First-principles data

[r2SCAN+rVV10] anti-CdCl2-type Cs2O (space group R-3m): stiffness coefficient c11 = 27.7 GPa, stiffness coefficient c12 = 11.2 GPa, stiffness coefficient c13 = 10.0 GPa, stiffness coefficient c33 = 16.8 GPa, stiffness coefficient c44 = 5.4 GPa, stiffness coefficient c14 = -1.0 GPa
[r²SCAN] Ag2ZnSiO4 (space group Pc): stiffness coefficient c46 = -1.4 GPa